compound & symmetry & system & theory & remark & substitution energy [eV] \\
\hline
monoclinic Ti$_8$Si$_7$Ge & C2/m, no. 12 & As atom occupying a Si lattice site ($\mathrm{As_{Si}}$) (site 2 of 5), sublattice concentration 1/14 & PET-OMAD-S (machine-learned potential) & - & 0.13 \\
Co5Pd & R32 & Ru substituting for Co (next to 9 Co and 3 Pd), 1 in 20 & PBEsol & - & 0.67 \\
triclinic GaAl$_2$P$_3$ & P1, no. 1 & Sn atom occupying an Al lattice site ($\mathrm{Sn_{Al}}$) (site 2 of 4), sublattice concentration 1/8 & r²SCAN & doubtful: it includes the strain energy of another functional's geometry & 2.34 \\
tetragonal CsO$_2$ & I4/mmm, no. 139 & F atom occupying an O lattice site ($\mathrm{F_{O}}$), doped at 1 in 16, biaxially strained by -2% in the (001) plane & BLYP & doubtful: it includes the strain energy of another functional's geometry & -0.95 \\
Al$_2$InGaTeSe$_3$ & - & Pb atom occupying an Al lattice site ($\mathrm{Pb_{Al}}$) (next to 1 Ga and 3 Se) in a sheet, sublattice concentration 1/8 & r2SCAN+rVV10 & - & 1.96 \\
trigonal Ga$_2$AlP$_2$As & P3m1, no. 156 & C atom occupying an As lattice site ($\mathrm{C_{As}}$), sublattice concentration 1/4 & r²SCAN & - & 2.53 \\
CsKHCl & P4mm & Br substituting for Cl, 1 in 8 & r2SCAN+D3(BJ) & doubtful: it includes the strain energy of another functional's geometry & 0.31 \\
trigonal Hf$_3$ZrSe$_8$ & P$\bar{3}$m1, no. 164 & I atom occupying a Se lattice site ($\mathrm{I_{Se}}$) (site 3 of 4), sublattice concentration 1/24 & PBE+D3(BJ) & - & 0.26 \\
ZrSSe & P-6m2 & I substituting for Se, 1 in 8 & PBE+D3(BJ) & - & -0.41 \\
orthorhombic Ca$_2$BiNbO$_6$ & Amm2, no. 38 & W atom occupying a Nb lattice site ($\mathrm{W_{Nb}}$), sublattice concentration 1/4 & LDA & doubtful: it includes the strain energy of another functional's geometry & 2.69 \\
hexagonal RbMgBO$_3$ & P6$_3$/mmc, no. 194 & Ge atom occupying a B lattice site ($\mathrm{Ge_{B}}$), sublattice concentration 1/6 & r²SCAN & - & 4.01 \\
cubic Cs$_2$AgYCl$_6$ & Fm$\bar{3}$m, no. 225 & Sr atom occupying an Y lattice site ($\mathrm{Sr_{Y}}$), sublattice concentration 1/4 & MACE-MPA-0 (machine-learned potential) & - & 1.53 \\
trigonal SnSi$_7$ & P3m1, no. 156 & As atom occupying a Sn lattice site ($\mathrm{As_{Sn}}$), sublattice concentration 1/4 & LDA & doubtful: it includes the strain energy of another functional's geometry & -0.16 \\
Ni3Fe & I4/mmm & Pt substituting for Ni (site 1 of 2), 1 in 24 & PBEsol & - & -0.19 \\
half-Heusler VCoSb & - & Mo atom occupying a vanadium lattice site ($\mathrm{Mo_{V}}$), sublattice concentration 1/8 & SCAN & doubtful: it includes the strain energy of another functional's geometry & 1.01 \\
trigonal RhPt$_2$ & P$\bar{3}$m1, no. 164 & Au atom occupying a Rh lattice site ($\mathrm{Au_{Rh}}$), +1.5% equibiaxial strain in (0001) ∥ cubic {111}, replacing 1 in every 9 & vdW-DF & doubtful: it includes the strain energy of another functional's geometry & 0.54 \\
orthorhombic InB$_2$AlP$_4$ & Amm2, no. 38 & Sn atom occupying an Al lattice site ($\mathrm{Sn_{Al}}$) (site 1 of 2), sublattice concentration 1/4 & PBEsol & - & 1.97 \\
rhombohedral CdInAlO$_4$ & R3m, no. 160 & Ge atom occupying an Al lattice site ($\mathrm{Ge_{Al}}$), sublattice concentration 1/4 & PBE & - & 3.78 \\
zinc-blende ZnSe & F-43m & Al substituting for Zn, 1 in 16 & PBEsol & - & 1.00 \\
Mg3SSeTe & Imm2 & Cl substituting for S, 1 in 5 & PBEsol & - & 1.23 \\
trigonal InGa$_3$Te$_2$S$_2$ & P3m1, no. 156 & I atom occupying a Te lattice site ($\mathrm{I_{Te}}$) (site 2 of 2), sublattice concentration 1/8 & PBE+D3(BJ) & doubtful & 0.09 \\
cubic SnSi$_3$C$_4$ & P$\bar{4}$3m, no. 215 & B atom occupying a C lattice site ($\mathrm{B_{C}}$), sublattice concentration 1/16 & PBE & - & 1.40 \\
orthorhombic Hf$_2$Mo$_2$CN & Cmmm, no. 65 & P atom occupying a N lattice site ($\mathrm{P_{N}}$), sublattice concentration 1/4 & LDA & doubtful: it includes the strain energy of another functional's geometry & 4.06 \\
orthorhombic YC$_2$ & Immm, no. 71 & Hf atom occupying an Y lattice site ($\mathrm{Hf_{Y}}$), doped at 1 in 8, biaxially strained by +1% in the (100) plane & PET-OMat-S (machine-learned potential) & - & 1.26 \\
triclinic Ti$_6$CN$_5$ & P$\bar{1}$, no. 2 & F atom occupying a N lattice site ($\mathrm{F_{N}}$) (site 1 of 3), sublattice concentration 1/10 & LDA & doubtful: it includes the strain energy of another functional's geometry & 0.18 \\
TiMoSe4 & P-6m2 & I substituting for Se (next to 3 Mo), 1 in 16 & PET-MAD-S 1.6 (machine-learned potential) & doubtful: it includes the strain energy of another functional's geometry & 1.14 \\
tetragonal Ni$_2$B & I4/mcm, no. 140 & Zn atom occupying a Ni lattice site ($\mathrm{Zn_{Ni}}$), sublattice concentration 1/16 & MACE-MPA-0 (machine-learned potential) & - & 0.66 \\
hcp Zn & P63/mmc & Ni substituting for Zn, 1 in 36 & MACE-MPA-0 (machine-learned potential) & - & -0.63 \\
tetragonal Ga$_3$SbS$_4$ & I4/mmm, no. 139 & Mn atom occupying a Sb lattice site ($\mathrm{Mn_{Sb}}$), sublattice concentration 1/4 & PBEsol & doubtful & -0.81 \\
tetragonal TiTaAl$_6$ & P4/mmm, no. 123 & Si atom occupying an Al lattice site ($\mathrm{Si_{Al}}$) (next to 8 Al, 2 Ta and 2 Ti), sublattice concentration 1/24 & r²SCAN & - & 0.12 \\
zinc-blende BP & F-43m & Zn substituting for B, 1 in 27 & PBEsol & - & 2.95 \\
trigonal ScAlN$_2$ & P$\bar{3}$m1, no. 164 & Ti atom occupying a Sc lattice site ($\mathrm{Ti_{Sc}}$) (site 1 of 2), sublattice concentration 1/12 & PBE & - & 0.07 \\